| compound | space group | system | theory | result |
|---|---|---|---|---|
| CaLaPd2As2 | P-3m1, trigonal | neutral Ca vacancy defect (VCa), pure-element reservoirs, 24-atom supercell | DFT-PBEsol | ΔE_f 4.15 eV |
| Ru5Ni3 | P-6m2, hexagonal | - | DFT-PBEsol | D(E) averaged from about 0.4 eV below to about 0.4 eV above E_F 1.206 states/eV per atom |